Compound & Symmetry & System & Functional & Scalar surface stress ½ Tr f (positive if tensile) [N/m] \\
\hline
(111) pyrite-type RuS$_{2}$ surface & Pa$\bar{3}$, cubic & terminated by 3 S, with S beneath & DFT-r2SCAN & 2.9 \\
(101) Ag$_{4}$Mg$_{3}$ surface & I4/mmm, tetragonal & Ag-terminated, with Ag and Mg beneath & DFT-r2SCAN & 1.2 \\